## Ti$_{6}$Al$_{2}$P [P$\bar{6}$2m], neutral titanium vacancy (14-fold site), supercell of 54 atoms
HISS results
density of states within about 0.4 eV of the Fermi energy: 0.535 states/eV per atom

## Sr$_{3}$MgIn [C2/c], indium-site silicon, substituted fraction x = 1/6
GGA-PBEsol results
density of states within about 0.4 eV of the Fermi energy: 0.713 states/eV per atom

## Pt2PdAl [Fmmm], neutral Pd-on-Pt antisite (12-fold site), 32-atom cell
GGA-PBEsol results
density of states within about 0.4 eV of the Fermi energy: 0.557 states/eV per atom

## hcp Ag [P63/mmc], Ta substituting for Ag, 1 in 36
MS0 results
density of states within about 0.4 eV of the Fermi energy: 0.360 states/eV per atom